PBEsol gives cubic VMnSi2 (F-43m, no. 216) a DOS near E_F (about ±0.2 eV) of 0.736 states/eV per atom, a ⟨v_F⟩ of 3.135 10⁵ m/s, a degree of spin polarisation around E_F of 34.00 %, an elastic modulus C11 of 172.3 GPa, an elastic modulus C12 of 186.8 GPa and an elastic modulus C44 of 107.7 GPa.

MS0 gives orthorhombic NbCuNi6 (Cmmm, no. 65) a mean atomic volume of 11.2 Å^3/atom.

PBEsol predicts that cubic CdZnIn4O8 (F-43m, no. 216) has a calculated energy gap of 1.09 eV.

r2SCAN gives orthorhombic Ca3SiO (Imma, no. 74) ((001) in-plane biaxial strain of -2%) a softest optical mode frequency at q = 0 (negative if unstable) of 26.42 cm^-1.

DD-r²SCANH gives trigonal ZrSnPtS6 (P3m1, no. 156) a calculated lowest direct bandgap of 2.080 eV.

HSE06 predicts that rhombohedral BaCu2Al (R-3m, no. 166) (uniaxially strained by +0.75% along [0001]) (remark: without LO-TO splitting) has a highest phonon wavenumber at q = 0 (without LO–TO splitting) of 295 cm^-1.

SCAN gives tetragonal ordered Hf1.5Ti0.5Rh (P4mm, no. 99) ((001) in-plane biaxial strain of -2.25%) a DOS near E_F (about ±0.2 eV) of 0.523 states/eV per atom, a strain energy of 12.11 meV/atom and a mean in-plane normal stress in the tension-positive convention of -5.426 GPa.

PBEsol gives orthorhombic CaCu2GeS4 (I222, no. 23) a softest optical mode frequency at q = 0 (negative if unstable) of 54.93 cm^-1.

PBEsol gives tetragonal Au2GaBS4 (I-4, no. 82) a calculated energy gap of 0.52 eV.

HSE06+D3 predicts that hexagonal TiClI3 (P63mc, no. 186) (external pressure of 6 GPa) has a calculated lowest direct bandgap of 2.014 eV.

PET-OMat-S (machine-learned potential) predicts that rhombohedral In3PO7 (R3m, no. 160) has a compression modulus of 107 GPa.

WC gives K2YO6Cl (Fm-3m) a calculated lowest direct bandgap of 0.884 eV.

HSE06 gives cubic MgZrIrNi (F-43m, no. 216) a mean atomic volume of 15.7 Å^3/atom.

PET-MAD-S 1.6 (machine-learned potential) gives monoclinic LaY3Pd4O10 (Pm, no. 6) ((001) in-plane biaxial strain of +1.2%) a mean atomic volume of 13.0 Å^3/atom.

mBEEF gives orthorhombic Sr2Au2ZnSi5 (Amm2, no. 38) (uniaxially strained by -0.5% along [100]) a mean atomic volume of 19.5 Å^3/atom.

HSE06 gives tetragonal cesium lead bromide (I4/mcm, no. 140) a calculated lowest direct bandgap of 2.516 eV.

LDA predicts that tetragonal AuNiSn (P4/nmm, no. 129) (at the lattice parameters of CuNiSn) has a DOS near E_F (about ±0.2 eV) of 0.554 states/eV per atom.

HSE06 predicts that cubic MoZn3 (Pm-3m, no. 221) has an enthalpy of formation of -0.04 eV/atom.

PBEsol predicts that tetragonal Sr2CaRuO6 (I4/m, no. 87) has a DOS near E_F (about ±0.4 eV) of 0.378 states/eV per atom, a degree of spin polarisation around E_F of 60.08 %, a largest normal-mode wavenumber at the simulation cell's Brillouin-zone center of 745.3 cm^-1 and a maximum atom-resolved spin moment of 1.056 μ_B.

HSE06 predicts that tetragonal In2Al2SbAs3 (P-4m2, no. 115) (uniaxially strained by -1.5% along [001]) has a calculated lowest direct bandgap of 1.097 eV, a strain energy of 1.082 meV/atom and a uniaxial stress (tension positive) of -0.843 GPa.

PBEsol predicts that La2CrMoO8 (C2) (+3% uniaxial strain along [001]) has a magnetic moment per atom of 0.17 Bohr magnetons per atom.

PET-OMAD-S (machine-learned potential) predicts that orthorhombic Al5P2As2Sb (Imm2, no. 44) has a Debye temperature from elastic wave velocities of 376.8 K.

PET-OMAD-S (machine-learned potential) predicts that tetragonal AuAg2In (P4/mmm, no. 123) has an elastic modulus C44 of 24.91 GPa and a Hill-averaged Poisson ratio of 0.394.

PET-OMAD-S (machine-learned potential) gives orthorhombic HfW3B4 (Pmm2, no. 25) a compression modulus of 276 GPa.

rev-vdW-DF2 predicts that tetragonal Ba2SrCa7Zn2 (I4mm, no. 107) has a DOS near E_F (about ±0.4 eV) of 1.214 states/eV per atom.

PET-OMAD-S (machine-learned potential) predicts that tetragonal KLi2SeCl (I4mm, no. 107) has a softest optical mode frequency at q = 0 (negative if unstable) of 77.13 cm^-1.

r²SCAN+rVV10 gives tetragonal La2Zn2AsSbO2 (P4mm, no. 99) a calculated lowest direct bandgap of 0.430 eV.

mBEEF predicts that trigonal HfZrPtSe6 (P3m1, no. 156) (remark: doubtful: it includes the strain energy of another functional's geometry) has an enthalpy of formation of -1.07 eV/atom.

WC gives tetragonal MnAl2 (P4/mmm, no. 123) (at the lattice parameters of MnGa2) a DOS near E_F (about ±0.2 eV) of 0.614 states/eV per atom, a ⟨v_F⟩ of 3.492 10⁵ m/s, a degree of spin polarisation around E_F of 5.72 % and a maximum atom-resolved spin moment of 1.400 μ_B.

PBEsol predicts that tetragonal Mg4RhCu (I422, no. 97) has a compression modulus of 67 GPa.

rSCAN gives MnP-type nickel monosilicide (Pnma, no. 62) (remark: doubtful) a DOS near E_F (about ±0.2 eV) of 0.234 states/eV per atom.

AM05 predicts that SrCaSSe (R3m) has a mean atomic volume of 26.3 Å^3/atom.